Calculations on ReW<sub>2</sub>MoTe<sub>8</sub> [Pm] with r2SCAN+rVV10 (remark: doubtful: it includes the strain energy of another functional's geometry) yield a mixing energy relative to W<sub>3</sub>MoTe<sub>8</sub> and Re<sub>3</sub>MoTe<sub>8</sub> in the Pm structure of -1.798 meV/atom.